formula; system; theory; remark; result
chd adsorbed on Ru(0001) precovered with 2.9 tmm per nm²; 1.02 nm² cell, chd: 1,3-cyclohexadiene, tmm: trimethylenemethane; r2SCAN+rVV10//rev-vdW-DF2; the same calculation in rev-vdW-DF2 missed its lab check on clean surfaces; surface binding energy of the adsorbate, E_b (negative if bound) -0.46 eV
O2 adsorbed on Ir(111) with a precoverage of 1.9 CH2CHCH2 nm⁻²; simulation cell of 1.03 nm² in the surface plane; optB88-vdW//rev-vdW-DF2; the same calculation in rev-vdW-DF2 missed its lab check on clean surfaces; "surface binding energy of the adsorbate, E_b (negative if bound) -1.78 eV; adsorption energy penalty vs. the clean surface (positive = weaker binding) -0.18 eV"
(3-dimethylaminopropyl)dimethylindium adsorbed on α-cristobalite SiO2(101) with 4.9 single silanols per nm²; coverage 0.61 per nm², intact; RPBE-D3//r2SCAN+rVV10; the same calculation in r2SCAN+rVV10 missed its lab check; adsorption energy, negative when adsorption is favourable -0.73 eV
GaBr3 adsorbed on hydroxylated α-Al2O3(0001), with 15.3 bridging OH per nm²; coverage 0.73 per nm², intact; ωB97M-V//r2SCAN+rVV10; "not checked against measurements; counts from the monomer, though the vapour can be largely dimers"; adsorption energy, negative when adsorption is favourable -2.01 eV